First-principles data

AgIn2Sn in P-3m1
functional: DFT (r2SCAN)
states at the Fermi level per eV per atom of its element (Ag 4d): 0.067
states at the Fermi level per eV per atom of its element (In 5s): 0.13
states at the Fermi level per eV per atom of its element (In 5p): 0.37
states at the Fermi level per eV per atom of its element (Sn 5s): 0.086
states at the Fermi level per eV per atom of its element (Sn 5p): 0.44

YZr₂Nb in P4/mmm, no. 123
functional: DFT (r2SCAN)
elastic constant (C11): 127 GPa
elastic constant (C12): 46.6 GPa
elastic constant (C13): 64.5 GPa
elastic constant (C33): 87.2 GPa
elastic constant (C44): 29.0 GPa
elastic constant (C66): 32.2 GPa

Sc₅CN₄ in I4/m, no. 87
functional: DFT (r2SCAN)
resistivity times mean free path along worst axis: 31.9 ×10⁻¹⁶ Ω m²

BaIn2ThCl8 in Pmmm
functional: r2SCAN+rVV10
field gradient Vzz (Ba): 4.57 ×10²¹ V/m²
field gradient's asymmetry (Ba): 0.79
quadrupole coupling size (Ba): 26.1 MHz
highest NQR line (Ba): 14.3 MHz
field gradient Vzz (In): 2.84 ×10²¹ V/m²
field gradient's asymmetry (In): 0.24